With r2SCAN, we obtain for Ir3RhCo4 in R3m a cell length a of 2.650 Å, a unit-cell edge length c of 50.41 Å, a ρ of 14.87 g/cc, an average nearest-neighbor distance ⟨dNN⟩ of 2.552 Å and a separation of the closest pair of atoms of 2.478 Å.

With r2SCAN, we obtain for Sc3PdPt2Sn3 in No. 189 a D(E) averaged from about 0.4 eV below to about 0.4 eV above EF of 0.342 states/eV per atom.

Calculations on the (010) surface of La4N2SSe2 in No. 12 (4.0 Å film) with r2SCAN yield an average nearest-neighbor distance ⟨dNN⟩ of 2.413 Å, a distance between the top and bottom atomic planes of the slab of 3.680 Å and a separation of the closest pair of atoms of 2.098 Å.

With WC, we obtain for Te substituting for Se (next to 4 Rh) in AgRh5Se8 in No. 216 (12.5% Te) a D(E) averaged from about 0.4 eV below to about 0.4 eV above EF of 0.530 states/eV per atom.

With PET-OMat-S (machine-learned potential), we obtain for Ag2Cu5 in No. 139 a volume per atom of 13.5 Å3/atom.

Calculations on Sn substituting for Al in CuAlSSe in No. 9 (1 in 10) with LDA (remark: doubtful: the moment doesn't fit the electron count, so bands are partly filled on this k-mesh) yield a total spin moment per cell of 0.853 μ_B and a largest single-site spin moment (m_max) of 0.105 μ_B.

Calculations on CeRhIn5 in No. 123 with PBEsol yield a largest single-site spin moment (m_max) of 0.564 μ_B. Experiment gives it an ordered moment of 0.8 μB (for Ce, incommensurate helix, moments in a-b plane).

Calculations on MgCd3Ti4N8 in P1 with PET-OMat-S+D3(BJ) (machine-learned potential) yield a volume per atom of 13.5 Å3/atom.